1. amorphous arsenic-tellurium-selenium (23 at.% As, 11 at.% Te and 66 at.% Se): DFT-r2SCAN (remark: a learned potential made the glass) static dielectric constant 11.408
2. amorphous Sn23.2Zr6.1In4.8O65.9: DFT-r2SCAN (remark: a learned potential made the glass) static dielectric constant 16.042
3. amorphous germanium-tellurium-selenium (18 at.% Ge, 72 at.% Te and 10 at.% Se): r2SCAN+rVV10 (remark: a learned potential made the glass) static dielectric constant 39.8
4. amorphous Hf16Ta14.8O69.1: DFT-r2SCAN (remark: a learned potential made the glass) static dielectric constant 20.644
5. amorphous Al21.8Ti11.8Hf3.3O63: DFT-r2SCAN (remark: a learned potential made the glass) static dielectric constant 12.963
6. amorphous germanium-selenium (38 at.% Ge and 62 at.% Se): DFT-r2SCAN (remark: a learned potential made the glass) static dielectric constant 11.619
7. amorphous Sn27.8Mg5.8Zn2.5O63.9: DFT-r2SCAN (remark: a learned potential made the glass) static dielectric constant 14.624
8. amorphous Ta18.6Ge6.2Si2.7W2.1O70.5: DFT-r2SCAN (remark: a learned potential made the glass) static dielectric constant 13.684
9. amorphous Sn23.4Ga9.8Si1.7O65: DFT-r2SCAN (remark: a learned potential made the glass) static dielectric constant 13.692
10. amorphous Si19.9Ti7.4Ca4.6B3.5O64.5: DFT-r2SCAN (remark: a learned potential made the glass) static dielectric constant 7.331
11. amorphous La44Ta25Si21Hf10 oxide: DFT-r2SCAN (remark: a learned potential made the glass) static dielectric constant 18.117
12. amorphous Zn63Ga26In11 oxide: DFT-r2SCAN (remark: a learned potential made the glass) static dielectric constant 13.420